Simulation summary

SnSiGe$_2$(010) in Pmc2$_1$, #26, H-capped slab of thickness 21.3 Å by HISS → theoretical bandgap energy 0.96 eV
Ni$_5$Pd$_4$CoFe in Cm, #8 by r²SCAN+rVV10 → theoretical bandgap energy 0.00 eV
Pd$_2$Se$_3$ in Cmcm, #63 by HSEsol → theoretical bandgap energy 1.01 eV
Hf$_2$In$_2$O$_7$ in C2/m, #12 by rSCAN → theoretical bandgap energy 3.21 eV
Cu$_3$RuLa$_4$ in Pmm2, #25 by DFT-HSE06 → theoretical bandgap energy 0.00 eV
Sn$_2$PbSSe$_2$(110) in I4/mmm, #139, 8.9 Å slab by DFT-HSE06 → theoretical bandgap energy 0.71 eV
YPtAg in Cmcm, (010) surface, 19.0 Å film by DFT-HSE06 → theoretical bandgap energy 0.00 eV
LaNiCuSi2 in I-4m2 by DFT-HSE06 → theoretical bandgap energy 0.00 eV
TlSe-type InKS$_2$(100), 15.4 Å slab by DFT (LDA) → theoretical bandgap energy 2.13 eV
TiHfSi$_2$O$_8$(001) in Immm, #71, 9.6 Å slab by DFT-PBEsol → theoretical bandgap energy 0.76 eV
Ti$_4$N$_4$SO in Cm, #8 by GW (G0W0 from PBEsol) → theoretical bandgap energy 3.26 eV
ZnCsAs in C2/m, #12 by HSE12s → theoretical bandgap energy 1.71 eV
Al$_5$As$_3$Sb$_2$(010) in Cm, #8, 8.3 Å slab by DFT-HSE06 → theoretical bandgap energy 1.53 eV
BaSe$_2$O$_5$ (barium pyroselenite) in C2/c, #15, 2D sheet, 1 monolayer by TASK → theoretical bandgap energy 4.24 eV
PbGe3STe3 in Cm by HISS → theoretical bandgap energy 0.81 eV
CrRbI$_3$ in C2/m, #12 by DFT-HSE06 → theoretical bandgap energy 2.08 eV
B2 IrSc(110) in Pm-3m, #221, 11.3 Å slab by SCAN+rVV10 → theoretical bandgap energy 0.00 eV
Pt$_2$Ti$_2$Mg(100) in P4/mbm, #127, 3.8 Å slab by DFT-r2SCAN → theoretical bandgap energy 0.00 eV
CuKFCl$_2$(100) in I4/mcm, #140, 3.5 Å slab by DFT-PBEsol → theoretical bandgap energy 0.00 eV
Zr$_4$CN$_3$ in P4/mmm, #123 by r²SCAN+D3(BJ) → theoretical bandgap energy 0.00 eV
PbCdRb$_2$ in Cmcm, #63 by HSE12s → theoretical bandgap energy 0.31 eV
orthorhombic NbSrO$_3$(001), 11.3 Å slab by DFT-HSE06 → theoretical bandgap energy 0.00 eV
Pd$_3$AsSe in C2/m, #12 by HSE03 → theoretical bandgap energy 0.00 eV
NiSc$_2$As, (010) surface slab, around 9 Å in thickness, indices relative to the ordered structure's axes, outermost Ni exchanged for Pd by DFT-HSE06 → theoretical bandgap energy 0.00 eV